Computed values

With LAK on r²SCAN geometries, we obtain for an O atom (bonded to 2 In, 1 Ga and 1 Zn; 3.94 Å from the defect) at interstitial H (charge +1; as a hydroxyl; nearest metals Zn at 2.4 Å, Ga at 2.5 Å, In at 2.6 Å, In at 2.8 Å and In at 2.9 Å) in a-In–Ga–Zn–O with cation ratio In:Ga:Zn = 4:1:1 (remark: such values missed their lab check; a learned potential made the glass) a ¹⁷O C_Q of 2.86 MHz.
With r2SCAN, we obtain for N on O's site next to Zr on Sc's site in cubic Sc2O3 (Ia-3) (charge -2, on the Sc site with 6 O at 2.08 to 2.16 Å, atom: N with 3 Sc at 2.07 to 2.10 Å and 1 Zr at 2.10 Å, part of the defect) a N Bader charge q (ground state) of -1.73 e.
Calculations on an O atom (neighbours Ga at 1.86 Å (which has 4 O), In at 2.25 Å (4 O), Zn at 2.25 Å (4 O), In at 2.29 Å (6 O); 2.45 Å from the defect) at an O vacancy (charge 0; the missing O was bonded to 1 In, 1 Ga and 1 Zn; nearest metals Ga at 1.5 Å, In at 1.7 Å, Zn at 2.0 Å, Ga at 3.1 Å and Zn at 3.5 Å) in amorphous In-Ga-Zn oxide (In:Ga:Zn = 2:1:1) with r²SCAN with a full core hole (remark: such values missed their lab check; a learned potential made the glass) yield an E_onset(with defect) − E_onset(without defect) for the same atom's O K-edge absorption of 0.00 eV and a defect-induced shift of the same atom's O K-edge absorption centroid of -0.05 eV.
Calculations on the S knock-on in WS₂ (2H polytype, bonded to 3 W, 150-atom cell at 0 K, r2SCAN+rVV10 lattice, recoil about 3° off [0001] and 47° from a bonded neighbour, impact parameter 0.2 Å to the S atom 3.1 Å ahead) with r²SCAN molecular dynamics (remark: not checked against measurements) yield a stored energy of the relaxed damage for a recoil energy of 35.7 eV of 6.51 eV.
With HSE06 (relaxed in HSE06) + transition-state theory with r²SCAN prefactors, we obtain for a substitutional fluorine impurity (F_O) in an amorphous oxide of In and Zn in the atomic ratio 1:5 (site mean) (remark: a learned potential made the glass; not checked against measurements; a lower hop is often missed; one hop doesn't show how mobile it is) a log10(rate/s⁻¹) of the lowest-barrier F hop to a new site, q = +1, T = 100 °C of -9.0, a log10(rate/s⁻¹) of the lowest-barrier F hop to a new site, q = +1, T = 250 °C of -2.7 and a log10(rate/s⁻¹) of the lowest-barrier F hop to a new site, q = +1, T = 400 °C of 0.7.
Calculations on the first transition state in the aqueous cleavage of the Sn-O bond of Sn(OH)3-OSn(OH)3 (a cluster model of SnO2) by oxalic acid (3 further explicit waters, etchant at 1 mol/L, a path on which the metal first binds the new group; at this point: Sn-O forms) with ωB97M-V/SMD//B3LYP-D4 yield a Sn-O Wiberg bond order (bond to the leaving group) of 0.43, an IAO partial charge of the central Sn of 1.98 e, an IAO-derived partial atomic charge on the O being displaced of -0.84 e and a WBI(Sn–O, forming) of 0.04.
Calculations on substitutional rhodium on the gallium site in cubic GaP (total magnetic moment 3 μB for q = -1 and 2 μB for q = -2) with HISS (remark: such values missed their lab check) yield a Franck–Condon relaxation energy in charge state -1 after a vertical transition from charge state -2 of 0.20 eV, a Huang–Rhys factor in charge state -1, starting from the geometry of charge state -2 of 11, a ħΩ (charge -1, -1/-2 configuration coordinate) of 17 meV, a Franck–Condon relaxation energy in charge state -2 after a vertical transition from charge state -1 of 0.19 eV, a Huang–Rhys factor in charge state -2, starting from the geometry of charge state -1 of 11 and a ħΩ (charge -2, -1/-2 configuration coordinate) of 17 meV.
With r2SCAN, we obtain for (Mg, Mo) co-doped layered hexagonal AlN with 37.5% Mg and 12.5% Mo on the cation sites, layers held flat (cell and ions relaxed to zero stress, single Al₂₄Mg₁₈Mo₆N₄₈ SQS cell) (remark: not checked against measurements; an electronic state is unsure; a structure has almost no gap, so the k-mesh may be too coarse; a structure wasn't relaxed in its final electronic state; sensitive to the k-mesh or electronic state) an energy relative to the wurtzite phase of 24.4 meV per formula unit.
With r2SCAN, we obtain for an O atom (bonded to 4 Zn; 3.90 Å from the defect) at an O vacancy (charge +2; the missing O was bonded to 1 In and 3 Zn; nearest metals Zn at 2.1 Å, Zn at 2.1 Å, In at 2.5 Å, Zn at 2.8 Å and In at 3.3 Å) in amorphous oxide of In and Zn in the atomic ratio 1:3 (remark: such values missed their lab check; a learned potential made the glass) a ¹⁷O C_Q of -2.26 MHz and an electric field gradient asymmetry parameter of 0.81.
With ωB97X-D3(BJ), we obtain for gaseous AsMe2(NHtBu)⁺ (doublet, cation of: (tert-butylamino)dimethylarsine) a smallest arsenic–carbon internuclear separation (central atom to ligand) of 1.923 Å, a center-to-ligand d_max(As–C) of 1.931 Å, an As–N distance of 1.787 Å, a bond angle ∠(C–As–C) of 106 deg, a smallest angle between As–C and As–N bonds at the same As atom of 102 deg and a largest angle subtended at As by C and N of 110 deg.
Calculations on a lone In adatom at a square-microfaceted A step on Co(0001) with transition-state theory on r²SCAN+rVV10 with RPBE's prefactor (remark: this method missed its lab check on barriers; the prefactor is assumed, and may be tenfold off) yield an exchange rate per path for step descent at 25 °C of 1700 s⁻¹, an exchange rate per path for step descent at 100 °C of 86000 s⁻¹, an exchange rate per path for step descent at 250 °C of 7.5e+06 s⁻¹ and an exchange rate per path for step descent at 400 °C of 9e+07 s⁻¹.
With PBE0-D3(BJ)/SMD//B3LYP-D4 with no outer waters, we obtain for the aqueous equilibrium [Rh(NH3)3(H2O)3]³⁺ + NH3 ⇌ [Rh(NH3)4(H2O)2]³⁺ + H2O (remark: the same calculation in ωB97M-V/SMD missed its lab check; the method's mean absolute error on like measurements is 10.0 log units) a log10 of the association constant at 25 °C of 12.1.
Calculations on a complex of substitutional oxygen on the carbon site and substitutional magnesium on the silicon site in 4H-SiC (4H polytype, charge -1, spin 1/2, on the hexagonal site of C and the quasi-cubic site of Si, about Cs symmetry, nucleus: Si with 4 C at 1.89 to 1.90 Å, 2.7 Å from the atom with the most spin) with PBEsol on HSE06 geometries yield a net spin within the atom's Voronoi cell of 0.055 electrons.
With BEEF-vdW on rescaled rev-vdW-DF2 geometries, we obtain for outward hopping of O at the Si termination of CoSi₂(111) (10.1 oxygen adatoms per square nanometer (5 per cell), all left on the surface but the most weakly bound, which reaches its best buried site no deeper than 2.58 Å from its best site 2.58 to 5.16 Å down) (remark: not checked against measurements; the thin clean slab is slightly more stable with its upper planes slid; the layer reconstructs the surface, and other reconstructions may be lower; metastable, as a structure with a displaced host atom lies lower; the saddle leads to a state with a displaced host atom; not the effective barrier, as the route passes a lower minimum that would trap the atom) a saddle-point energy relative to the initial site, ZPE not included of 0.44 eV.
With HISS, we obtain for H_i close to the Si(111)–Si₃N₄ boundary (position 0.8 Å into a-Si₃N₄ from interface 2, 1 N nearest neighbours at charge +1, 1 Si nearest neighbours at charge -1, EF at the top of the Si valence band, chemical potential set by H₂ molecules) (remark: one site in one model; not checked against measurements) an E^f (q = +1) of -0.28 eV and an E^f (q = -1) of 1.53 eV.
Calculations on the reactant complex of the gas-phase abstraction Co(acac)2 + O → Co(CH3C(O)CHC(CH2)O)(acac) + OH (sextet; acac: acetylacetonate) with ωB97X-D3(BJ) yield a C-H internuclear distance for the bond broken in going from reactants to products of 1.10 Å, a Mayer bond order (MBO) of the C–H bond cleaved during the reaction of 0.95, a d(O–H) for the bond formed by the reaction of 4.54 Å and a Mayer bond order for the oxygen–hydrogen bond established in the course of the reaction of 0.00.
Calculations on cleavage of Si₂Cl₆* to 2 SiCl₃* on Co/Si-terminated CoSi(100) at 3.4 CO nm⁻² precoverage (periodic surface cell of 1.17 square nanometres) with harmonic transition-state theory on optB88-vdW//rev-vdW-DF2 (remark: the same calculation in rev-vdW-DF2 missed its lab check on clean surfaces' barriers; only an estimate, as no saddle converged; may be too fast, as any rise to the separated fragments isn't counted) yield a log10 of the forward rate constant in s⁻¹ at 200 °C of 3.0, a log10 of the forward rate constant in s⁻¹ at 300 °C of 4.7 and a log10 of the forward rate constant in s⁻¹ at 400 °C of 5.9.
With DD-RSH-CAM, we obtain for a carbon interstitial defect in zircon-type ZrSiO₄ (remark: a lower state may be missing; a further charge may be stable; this method missed its lab check) a most positive stable charge state of 4 e and a minimum stable charge q_min of -2 e.
Calculations on palladium interstitial migration in Hf (P6₃/mmc) with PBEsol on r²SCAN geometries (remark: not checked against measurements; activation energies built on it missed their lab check) yield an activation energy for migration within the (001) plane of 0.03 eV and a 3D migration barrier of 0.09 eV.
With r2SCAN, we obtain for an O atom (bonded to 3 In and 1 Ga at 2.10 to 2.28 Å) in amorphous oxide of In and Ga in the atomic ratio 3:1 (quenched, defect-free, sample ID 5) (remark: such values missed their lab check; a learned potential made the glass; the sign means little, as η is near 1) a ¹⁷O C_Q of -3.24 MHz and an electric field gradient asymmetry parameter of 0.99.
Calculations on the band of the antisymmetric Si-Cl stretch of Cl bonded to Si (2 modes per cell) at the reacting site after the step O-H* + Si2Cl6 → O-Si(SiCl3)Cl2* + HCl (SiCl3 = trichlorosilyl) on (-111) facet of monoclinic HfO₂ hydroxylated to 2.3 terminal and 2.3 bridging OH sites per nm² (slab model with a cell area of 1.3 nm²) with rev-vdW-DF2 (remark: the product may have lower forms) yield a d_avg of the bonds involved in the stretching mode of 2.066 Å.
Calculations on an O atom (neighbours Zn at 2.01 Å (which has 4 O), In at 2.11 Å (5 O), In at 2.11 Å (6 O); 2.48 Å from the defect) at an O vacancy with one H 3.8 Å away (charge -1; as H on metal; the missing O was bonded to 3 In and 1 Zn; the metals nearest to the vacant site are Zn at 1.8 Å, In at 1.8 Å, In at 2.2 Å, Zn at 2.9 Å and In at 3.2 Å) in amorphous oxide of In and Zn in the atomic ratio 2:1 with HSE06 on r²SCAN geometries (remark: such values missed their lab check; a learned potential made the glass; it may ionize in a larger cell; metals trap two of the electrons, and in HSE06 such forms are almost never as stable as charge +1; the sign means little, as η is near 1) yield a ¹⁷O C_Q of -4.07 MHz and an electric field gradient asymmetry parameter of 0.97.
Calculations on Lu in place of Hf at the 180° domain wall on (010) in polar orthorhombic (Pca21) Hf0.5Zr0.5O2 (with the tetragonal pattern reversed and the polar layers in register, which is locally Pbca, cations ordered in planes that alternate along c, charge -1, defect at (0, 0, 0) of the non-polar parent's cell, one defect per 53 Å² of wall, wall moving with oxygen crossing the cation plane) with r²SCAN+rVV10 (remark: not checked against measurements; uncorrected for its images' field, which can attract the wall) yield a domain-wall step barrier through the defect, easier direction of 0.829 eV, an energy barrier for the domain wall to step through the defect in the harder direction of 0.857 eV, an overall activation energy for the domain wall to cross the defect, easier direction of 0.829 eV and a largest overall uphill energy for the domain wall to get past the defect, harder of the two directions of 0.857 eV.
Calculations on Ca on Ga's site next to a vacancy of N in wurtzite GaN (P63mc) (charge +1, spin 1/2, about Cs symmetry, nucleus: Ca with 3 N at 2.21 to 2.25 Å, part of the defect, 3.21 Å from the atom with the most spin) with PBEsol on HSE06 geometries yield a ⁴³Ca nuclear quadrupole coupling constant of -3.18 MHz and a net spin within the atom's Voronoi cell of 0.117 electrons.
Calculations on crystalline AlP (F-43m) containing 6.25 O_P impurities per hundred P sites (1.5×10²¹ cm⁻³) (neutral dopants in a periodic supercell, lattice constants fixed at the undoped r2SCAN values, 3m site symmetry, without SOC) with r2SCAN (remark: not checked against measurements) yield a change in VBM energy due to doping, with the host atom cores as reference of -0.044 eV, a fraction of spectral weight preserved at the valence band edge of 83 %, an oxygen character of the valence band edge of 1.0 %, an Ev(minority spin) − Ev(majority spin) of 0.020 eV, a conduction-band shift ΔEc relative to the undoped crystal, aligned at the host cores of 0.050 eV and a spectral weight PKm(k) of the conduction band edge state of 82 %.
With RPBE//r²SCAN+rVV10, we obtain for the reaction Zn-O-H* + SiCl4 → Zn-O-SiCl3* + HCl (next cycle's ligand exchange; following O-H* + ZnMe2 → O-ZnMe* + CH4 and then O-ZnMe* + H2O → O-Zn(OH)* + CH4; the grafted Zn is bonded to one O and one OH of the surface) on (101)-oriented alpha-cristobalite SiO₂ with a silanol number of 4.9 OH/nm2 (all single silanols) (computational cell spanning 1.63 nm^2) (remark: not checked against measurements) a binding energy of the reactant to the surface (negative if bound) of 0.29 eV and an E(separated products) − E(separated reactants) at the best site found of -0.18 eV.
Calculations on RuO2 (P42/mnm) (rutile-type structure, in shear on (110) along [001], other stresses relaxed) with r2SCAN (remark: run without spin, though a magnetic state lies lower at the highest stress) yield a strain perpendicular to the slip plane at a shear strain of 21% of 0.8 % and a strain perpendicular to the slip plane at a shear strain of 24.5% of 1.3 %.
With HSE06, we obtain for a complex of an indium vacancy and substitutional nitrogen on the oxygen site in bixbyite In₂O₃ (Ia-3) (charge state 0, S = 1, In site with 6 O neighbors at 2.19 Å on average, approximate C1 symmetry) a total indium spin population of 0.08 electrons, a total nitrogen spin population of 1.21 electrons and a total oxygen spin population of 0.71 electrons.
With CCSD(T) with measured sublimation enthalpies, we obtain for W(CO)₆ (g) + 18 HCHO (g) = W (s) + 6 C₂H₆ (g) + 12 CO₂ (g) a ΔrH(298 K) of -23.57 eV.
Calculations on a Ga atom (bonded to 5 O; 3.97 Å from the defect) at interstitial H (charge +1; as a hydroxyl; nearest metals In at 2.3 Å, In at 2.5 Å, In at 2.8 Å, In at 2.8 Å and In at 2.8 Å) in amorphous oxide of In and Ga in the atomic ratio 2:1 with LAK on r²SCAN geometries (remark: such values missed their lab check; a learned potential made the glass) yield a ⁷¹Ga quadrupole coupling C_Q (eQV_zz/h) of -16.0 MHz.
With r²SCAN+rVV10, we obtain for SrTiO₃(001) (tetragonal, TiO₂-terminated), bare before adsorption of 7.4 HF per nm² (in-plane supercell area: 1.21 nm2) (remark: a rebuilt layer, which a real surface needn't reach) a mean net atomic charge (Bader) before modification, surface Ti that gains 2 added F neighbours of 2.29 e, a post-modification mean Bader charge of surface Ti bound to 2 added F of 2.38 e, a pre-modification average Ti–O back-bond distance (bonds that remain unbroken) at surface Ti sites that bind 2 added F of 1.925 Å and a dbb(Ti–O), mean over intact back bonds, after modification, surface Ti bonded to 2 added F of 1.930 Å.
Calculations on interstitial O in rhombohedral Bi2Te3 (R-3m) (with the pure elements as reservoirs) with rev-vdW-DF2 with HSE06 band edges (remark: a lower state may be missing; not checked against measurements) yield a formation energy with the Fermi level at midgap of -0.61 eV and a q minimizing the formation energy E_f(q) at EF = Eg/2 above the VBM of 0.00 e.